DFT results

formula; symmetry; case; theory; remark; oxygen adsorption energy ΔE_ads per adatom (referenced to ½ O2, negative if favorable, without zero-point correction) [eV]
cobalt; P6_3/mmc, #194; isolated 1.19 nm thick (0001) slab, 6 atomic layers thick, top surface covered by an ordered oxygen overlayer at 9.6 atoms nm⁻²; RPBE on rescaled PBEsol geometries; not checked against measurements; -1.97
Ag; Fm-3m; free-standing 0.71 nm thick (111) film, 3 atomic layers, with 6.9 O atoms/nm² adsorbed in an ordered layer on the top face; PBEsol on rescaled r²SCAN geometries; not checked against measurements; -0.06